Computed values

Task: estimate the r2SCAN molecular dynamics result for the recoil ejection of H from the surface of aminated monoclinic HfO2(001), with 3.8 bridging NH2 and 3.8 bridging OH per nm² (kick along the outward normal to the H atom, which has 1 H-O bond to the surface and lies 1.39 Å below the highest atom, 1.06 nm² cell at 0 K, one trajectory after a recoil of 6.002 eV).
Answer: m(H) within the atomic spheres at t = 1.63 fs 0.00 μ_B, m(H) within the atomic spheres at t = 3.59 fs 0.00 μ_B, m(H) within the atomic spheres at t = 6.4 fs 0.24 μ_B, m(H) within the atomic spheres at t = 13.51 fs 0.36 μ_B, m(H) within the atomic spheres at t = 23.12 fs 0.38 μ_B and m(H) within the atomic spheres at t = 32.08 fs 0.38 μ_B